Computed values

* C2H4/Ir(211), 1.09 nm² cell: rev-vdW-DF2 Φ(θ = 0.9 nm⁻²) 5.13 eV, Δq_Bader per adsorbate (mean, negative for electron gain) at 0.9 nm⁻² -0.10 e, Φ(θ = 1.8 nm⁻²) 4.82 eV, Δq_Bader per adsorbate (mean, negative for electron gain) at 1.8 nm⁻² -0.12 e, Φ(θ = 2.7 nm⁻²) 4.57 eV, Δq_Bader per adsorbate (mean, negative for electron gain) at 2.7 nm⁻² -0.14 e
* non-crystalline Ga-Zn oxide of metal composition Ga:Zn = 1:1, Zn atom (with a share of the trapped electrons; neighbours O at 1.87, 1.91 and 2.28 Å; nearest metal Ga at 2.51 Å; 1.9 Å from the defect) at an O vacancy holding one H (charge -1; as H on metal; the missing O was bonded to 2 Ga and 2 Zn; nearest metals Ga at 1.5 Å, Ga at 1.6 Å, Zn at 1.9 Å, Zn at 2.4 Å and Zn at 2.9 Å): r2SCAN ΔSCF (remark: not checked against measurements; a learned potential made the glass; metals trap two of the electrons, and in HSE06 such forms are almost never as stable as charge +1; without the cell's charged background, about 0.2 eV higher per unit of positive charge) Zn 2p core-level shift (CLS) from the mean Zn binding energy in the pristine film -0.19 eV
* dissociative electron attachment to gas-phase RuO(OH) yielding Ru(OH)⁻ + O: ωB97M-V//ωB97X-D3(BJ) (remark: not checked against measurements; a ground state's spin is unsure) 0 K thermochemical threshold energy 4.24 eV
* Sn-doped, O-deficient polar orthorhombic Pca2_1 ZrO2 with Sn on 6.25% of cation sites and uncompensated vacancies on 3.12% of O sites, stress-free, one quasi-random Zr30Sn2O62 cell: r2SCAN (remark: not checked against measurements) computed E_g (counting any defect levels) 2.8 eV
* IrGa2 [Cmcm], r2SCAN structure, axes a < c < b: r2SCAN ballistic conductance per unit area across the (111) plane 0.535 ×10¹⁵ S/m²
* electron-induced heterolytic cleavage of gas-phase Re(NH2) into the Re cation and the NH2 anion: r2SCAN-D4//ωB97X-D3(BJ) (remark: not checked against measurements) 0 K thermochemical threshold energy 9.67 eV
* Al(CH3CH(CH2)CH3)2(acac) on Al/Sc-terminated Al3Sc(111), acac: acetylacetonate: rev-vdW-DF2 smallest bond length between C of the adsorbate and Sc of the surface 2.65 Å, smallest bond length between H of the adsorbate and Sc of the surface 2.19 Å, smallest bond length between C of the adsorbate and Al of the surface 2.41 Å, smallest bond length between O of the adsorbate and Al of the surface 1.92 Å, maximum Al–C bond distance in the adsorbate 1.99 Å, longest carbon-carbon bond length in the adsorbate 1.55 Å
* amorphous InGaZnO_x (In/Ga/Zn molar ratio 1/1/4), O atom (bonded to 1 In and 3 Zn; 3.99 Å from the defect) at interstitial H (charge -1; as H on metal; nearest metals Zn at 1.7 Å, In at 1.9 Å, Zn at 2.5 Å, In at 2.9 Å and Zn at 3.2 Å): r2SCAN (remark: such values missed their lab check; a learned potential made the glass; usually not the lowest form at this charge) C_Q(¹⁷O) -0.98 MHz, asymmetry η_Q of the quadrupole coupling tensor 0.86
* initially bare CoSi2(111), ending in a Si-Co-Si trilayer, after adsorbing 16.4 H per nm², 1.10 nm² cell: r2SCAN+rVV10 work function Φ 4.65 eV, work function change relative to the unmodified surface -0.68 eV
* InGaZnO4 in the amorphous state, O atom (bonded to 1 In, 1 Ga and 1 Zn; 3.30 Å from the defect) at an O vacancy holding two H (charge +2; as one H on metal and a hydroxyl; the missing O was bonded to 2 In and 1 Ga; nearest metals Ga at 1.8 Å, In at 2.1 Å, In at 3.0 Å, Ga at 3.7 Å and Ga at 3.7 Å): LAK on r2SCAN geometries (remark: such values missed their lab check; a learned potential made the glass) C_Q(¹⁷O) 4.50 MHz
* Mo(110) (clean surface), reaction [C4H9S]* + MoCl5 → Cl* + [C4H9S]MoCl4* at a full inhibitor layer of butanethiol (bound by BuSH → C4H9S* + ½ H2; 5.9 per nm²), less one molecule per cell,, 1.54 nm² cell, gas at 10 Pa: transition-state theory on r2SCAN+rVV10 (remark: not checked against measurements; from a constrained structure, not a true saddle; the top may be a constrained point on the way into the layer; with estimated vibrations) log10 of the reactive sticking probability at 400 °C 0.0
* Ru [P6_3/mmc], Ru-site Sb at the energy barrier top for 1/3[-12-10] shear on (10-10): r2SCAN Q_Bader(Sb), site nearest the fault plane 0.39 e, nearest-neighbor distance of Sb on the site nearest the fault plane 2.574 Å, QTAIM charge of Sb at a site remote from the fault 0.42 e, Sb nearest-neighbour distance far from the fault plane 2.706 Å, relaxation volume far from the fault 6.0 Å^3
* aluminum substituting for zinc together with added hydrogen near the amorphous Al2O3/amorphous InGaZn4O7 interface, 0.1 Å into the amorphous InGaZn4O7 from interface 1: HISS (remark: one site in one model; one charge is only metastable; the glass itself may hold the carrier; the passivant doesn't stay bonded at the defect; its depth differs with its charge; the same calculation in HSE06 missed its lab check) (+2/0) charge transition level above the VBM of amorphous InGaZn4O7 3.78 eV
* rhombohedral LaAlO3, point defect Sn_Al: DD-RSH-CAM shortest Sn–O separation, defect charge +1 2.00 Å, Δr(Sn) from the lattice site, q = +1 0.00 Å
* reaction SiHOH* → OH* + SiH* on Ru/Si-terminated CsCl-type RuSi(110): harmonic transition-state theory on r2SCAN+rVV10//rev-vdW-DF2 (remark: the same calculation in rev-vdW-DF2 missed its lab check on barriers) log10 of the rate constant of the forward reaction in s⁻¹ at 200 °C -2.3, log10 of the rate constant of the forward reaction in s⁻¹ at 300 °C 0.2, log10 of the rate constant of the forward reaction in s⁻¹ at 400 °C 2.0, log10 k_b (s⁻¹ per site, unit coverages) at 300 °C 8.6
* gas-phase dissociation W(NtBu)(NMe2) → W(NMe2) + NtBu: ωB97M-V//ωB97X-D3(BJ) (remark: not checked against measurements; a ground state's spin is unsure) bond dissociation energy (BDE) at 0 K 5.11 eV
* an isolated pair of neutral Sc and Xe atoms, lowest electronic state found, the interaction energy over the bare nuclei's repulsion: scalar-relativistic r2SCAN (remark: not checked against measurements) screening function φ(0.6 Å) 0.0394, screening function φ(0.7 Å) 0.0275, screening function φ(0.8 Å) 0.0202, screening function φ(0.9 Å) 0.0153, screening function φ(1 Å) 0.0117, screening function φ(1.1 Å) 0.00881
* HgTaS2 [R-3m], r2SCAN structure: r2SCAN (remark: without dispersion, so weakly bound layers or chains may lie too far apart; the lattice has imaginary phonons at 295 K in one or more functionals) ballistic conductance per unit area across the (0001) plane 0.145 ×10¹⁵ S/m², ballistic conductance per unit area across the (10-10) plane 0.467 ×10¹⁵ S/m², ballistic conductance per unit area across the (11-20) plane 0.461 ×10¹⁵ S/m², ballistic conductance per unit area across the (10-11) plane 0.464 ×10¹⁵ S/m²
* amorphous In-Ga-Zn oxide (In:Ga:Zn = 3:1:1), O atom (bonded to 3 In and 1 Zn; 3.73 Å from the defect) at interstitial H (charge -1; as a hydroxyl; nearest metals In at 2.6 Å, In at 2.6 Å, In at 3.2 Å, Ga at 3.3 Å and Zn at 3.7 Å): LAK on r2SCAN geometries (remark: such values missed their lab check; a learned potential made the glass; metals trap two of the electrons, and in HSE06 such forms are almost never as stable as charge +1) C_Q(¹⁷O) -1.52 MHz
* noncentrosymmetric orthorhombic Pca2₁ polymorph of Hf0.5Zr0.5O2, (101) film at +1% biaxial strain, one quasi-random Hf16Zr16O64 cell: r2SCAN+rVV10 ⟨Z*⟩ of Hf 5.25 e, ⟨Z*⟩ of Zr 5.34 e, ⟨Z*⟩ of O -2.65 e
* amorphous Y2Si2O7, reaction Si-O + H2O → Si-OH + H-O of one molecule with one Si-O bond, at one 1.7 Å bond picked for a low product, with the attacked Si bonded to 4 O, and the leaving O to 2 Si and 1 Y at angles of 128° and 139° to the bond: PBE0-D3(BJ) on r2SCAN+rVV10 geometries (remark: a learned potential made the glass) computed HOMO–LUMO gap at Γ of the initial molecule-free cell 6.87 eV, computed HOMO–LUMO gap of the reactant-complex cell at Γ 6.84 eV, computed zone-centre energy gap of the cell at the product geometry 6.77 eV
* 4H-SiC, point defect Sn_C, 4H polytype, hexagonal (h) C site, charge +1, 1 unpaired electron, no free-carrier scattering, 1e20 defects/cm³, averaged over directions: r2SCAN + T-matrix and Boltzmann transport (remark: this method missed its lab check on dopants that give free carriers; the defect's scattering is probably a little low; leaves out scattering by the defect's spin or reorientation; rough, as its electronic state depends on the k-points) suppression of the phonon thermal conductivity at 300 K 72 %, added lattice thermal resistivity Δ(1/κ_L) at 300 K 5.9 m K/kW
* the gas-phase reaction ZrF4(NHMe2) → ZrF4 + HNMe2: PBE0-D3(BJ) (remark: not checked against measurements) bond dissociation enthalpy at 298 K 102.7 kJ/mol, entropy of reaction at 298 K and 1 bar 153 J/(mol K)
* TiO2 in the amorphous state, one He atom, at one cell's bottleneck, in a ring of 5 Ti and 5 O atoms, centred 1.73 Å from the nearest atom of the undisturbed glass, closest contact He to O 2.04 Å: r2SCAN+rVV10 (remark: not checked against measurements; a learned potential made the glass) E_a for permeation (highest transition state on the easiest route through the glass vs. the free gas) 1.25 eV, overall diffusion barrier along the optimal minimum-energy path (MEP) through the glass, referenced to the lowest-energy site 1.12 eV, ΔZPE (permeation barrier) 0.08 eV
* wurtzite AlN doped with 4.17% Nd on the cation sites, stress-free, one quasi-random Al46Nd2N48 cell: r2SCAN+rVV10 (remark: not checked against measurements) unit-cell edge length a 3.137 Å, c-axis lattice parameter 5.022 Å
* gaseous NbI3, name: niobium triiodide: CCSD(T)//ωB97X-D3(BJ) (remark: not checked against measurements; probably a little low, as the bonds to iodine come out too short) vertical electron affinity 2.21 eV, vertical photodetachment energy of the anion 2.59 eV
* a free-standing (010) film of 5 cation layers cut from antipolar orthorhombic (Pbca) ZrO2, indexed on a 10.1 × 5.3 × 5.1 Å cell, bare: r2SCAN+rVV10 (remark: the same calculation in HSE06 missed its lab check; the k-mesh can miss a band edge) ionisation energy from the bulk band edge (mean of both faces) 8.93 eV
* baddeleyite-type HfO2, N_O–Ba_Hf complex, charge +2, at a 3-fold site of O, C1 symmetry, local vibrational mode: the 2nd highest of 2, an asymmetric O-N-O stretch: PBEsol at r2SCAN's lattice (remark: its lab check passed, but had no case like this) ν_harm 876 cm-1
* rock-salt TiN, vacancy-assisted diffusion of substitutional Ag on Ti sites, path: the lowest for long-range travel: RPBE (remark: not checked against measurements) barrier height for migration 3.06 eV
* rutile TiO2 with 2 Lu for Ti and 1 O vacancy in 12 formula units, lowest arrangement found, stress-free, space group Pm, the ideal rutile cell's axes a ≤ b: LDA (remark: not checked against measurements; the rutile cell can't hold a distortion that may lower it; the cell is polar, so this may be a frozen ferroelectric's response; undoped rutile TiO2 comes out much too soft; includes local shifts around the defects) ionic polarization P_ion (nominal charges) 7.4 μC/cm2
* clean (001) surface of C54-type TiSi2, reaction HfI4 → HfI3* + I*, 1.57 nm² cell: rev-vdW-DF2//r2SCAN+rVV10 (remark: r2SCAN+rVV10 missed its lab check on barriers; other bonds change too; the saddle may be that of another motion; the slab has a lower form) energy barrier with respect to the adsorbed state 0.47 eV, transition-state energy referenced to the reactants at infinite separation -4.15 eV
* α-cristobalite SiO2(101) with 4.9 single silanols per nm², band of the bend of OH bonded to Si (mixed with the motion of the slab's own bonds; the higher in wavenumber of 2 such; 3 modes per cell) at the reacting site before the step Mo(CO)6 → Mo(CO)5* + CO, 1.6 nm² cell: r2SCAN+rVV10 (remark: such values missed their lab check in r2SCAN+rVV10) lowest harmonic frequency in the band 946 cm-1, ω_harm (highest mode of the band) 981 cm-1, harmonic vibrational wavenumber for light polarised along the surface normal 951 cm-1, ω_harm (E ∥ surface) 970 cm-1